Simulation summary

When orthorhombic La₃Ti₄O₁₂ in Amm2 is calculated with r2SCAN meta-GGA, the lattice constant a is 7.776 Å, the lattice constant b is 7.729 Å and the lattice constant c is 7.837 Å.